With r²SCAN, we obtain for the hafnium zirconium oxide HfZr$_{2}$O$_{3}$ (P-62m, no. 189) a formation energy from the elements of -2.86 eV atom⁻¹.
Calculations on Ni$_{3}$Al (trinickel aluminide) (Fm-3m, no. 225) with r²SCAN yield a formation energy from the elements of -0.35 eV atom⁻¹. Experimentally, Ni3Al (α', Pm-3m) has a formation enthalpy of -150.8 kJ/mol, or -0.3907 eV/atom.
With r²SCAN, we obtain for Ruddlesden-Popper Ba2SnO4 (I4/mmm) a formation energy from the elements of -2.61 eV atom⁻¹.
With r²SCAN, we obtain for HfZrO$_{4}$ (HZO) (P-1, no. 2) a formation energy from the elements of -3.77 eV atom⁻¹.
With r²SCAN, we obtain for Li3Zn2Be8B3O16 (Pc) a formation energy from the elements of -2.62 eV atom⁻¹.
With r²SCAN, we obtain for La$_{2}$Y$_{2}$O$_{5}$(O$_{2}$) (C2/m, no. 12) a formation energy from the elements of -3.43 eV atom⁻¹.
Calculations on the indium hafnium telluride InHfTe (P4/nmm, no. 129) with r²SCAN yield a formation energy from the elements of -0.52 eV atom⁻¹.
Calculations on Ho3Pt2Al4 (P-6) with r²SCAN yield a formation energy from the elements of -1.02 eV atom⁻¹.
With r²SCAN, we obtain for ZrGe3 (Cmcm) a formation energy from the elements of -0.37 eV atom⁻¹.
Calculations on Ca2PbTiO6 (Pmn21) with GGA-PBEsol yield a formation energy from the elements of -2.50 eV atom⁻¹.
With r²SCAN, we obtain for Pd$_{7}$In$_{3}$ intermetallic (C2/m, no. 12) a formation energy from the elements of -0.54 eV atom⁻¹.
With r²SCAN, we obtain for ScMn$_{2}$SiC (Cmcm, no. 63) a formation energy from the elements of -0.45 eV atom⁻¹.
Calculations on the radium lanthanum iron oxide RaLaFe$_{2}$O$_{5}$ (P4/mmm, no. 123) with r²SCAN yield a formation energy from the elements of -2.49 eV atom⁻¹.
Calculations on the tantalum osmium carbide Ta$_{4}$OsC$_{3}$ (P6$_{3}$/mmc, no. 194) with r²SCAN yield a formation energy from the elements of -0.56 eV atom⁻¹.
With r²SCAN, we obtain for the manganese iron boride Mn$_{2}$FeB$_{2}$ (I-4m2, no. 119) a formation energy from the elements of -0.34 eV atom⁻¹.
Calculations on the zirconium zinc oxide Zr$_{4}$Zn$_{2}$O (C2/m, no. 12) with r²SCAN yield a formation energy from the elements of -1.02 eV atom⁻¹.
Calculations on RuC$_{3}$O$_{3}$Br$_{2}$ (C2/m, no. 12) with r2SCAN+rVV10 yield a formation energy from the elements of -0.76 eV atom⁻¹.
With r²SCAN, we obtain for the magnesium tantalum nitride MgTa$_{4}$N$_{3}$ (P-3, no. 147) a formation energy from the elements of -0.99 eV atom⁻¹.
With r²SCAN, we obtain for ScZrTiOs$_{3}$ intermetallic (P3m1, no. 156) a formation energy from the elements of -0.61 eV atom⁻¹.
Calculations on MgIn2GeN4 (I-42m) with r²SCAN yield a formation energy from the elements of -0.38 eV atom⁻¹.
With r2SCAN+rVV10, we obtain for Tl6PbCd9Te6F14 (I-4m2) a formation energy from the elements of -1.62 eV atom⁻¹.
With r²SCAN, we obtain for Zn5Si2O8(O2) (C2221) a formation energy from the elements of -1.95 eV atom⁻¹.
Calculations on HfTa$_{3}$Ni$_{3}$Al$_{5}$ intermetallic (Cm, no. 8) with r²SCAN yield a formation energy from the elements of -0.49 eV atom⁻¹.
Calculations on Ca$_{2}$Pt$_{5}$Be$_{4}$ intermetallic (Fmmm, no. 69) with r²SCAN yield a formation energy from the elements of -0.87 eV atom⁻¹.
With vdW-DF-cx, we obtain for the magnesium zirconium nitride Mg$_{2}$ZrN$_{2}$ (P-3m1, no. 164) a formation energy from the elements of -1.18 eV atom⁻¹.
Calculations on the scandium hafnium nitride Sc$_{6}$Hf$_{2}$N (Fm-3m, no. 225) with GGA-PBEsol yield a formation energy from the elements of -0.33 eV atom⁻¹.
With r²SCAN, we obtain for PaNi$_{2}$OsBe$_{2}$ intermetallic (Cmmm, no. 65) a formation energy from the elements of -0.44 eV atom⁻¹.
Calculations on Ba2TiSnO6 (Amm2) with r²SCAN yield a formation energy from the elements of -2.94 eV atom⁻¹.
Calculations on ScHTe (P63/mmc) with r²SCAN yield a formation energy from the elements of -1.01 eV atom⁻¹.
With r²SCAN, we obtain for the zinc manganese oxide Zn$_{3}$Mn$_{2}$O$_{5}$ (Cmc2$_{1}$, no. 36) a formation energy from the elements of -1.73 eV atom⁻¹.
Calculations on BaCuAlSi$_{2}$S$_{7}$ (P3$_{1}$, no. 144) with r²SCAN yield a formation energy from the elements of -1.14 eV atom⁻¹.
Calculations on HfRuRh$_{2}$In$_{2}$ intermetallic (P4/nmm, no. 129) with r²SCAN yield a formation energy from the elements of -0.67 eV atom⁻¹.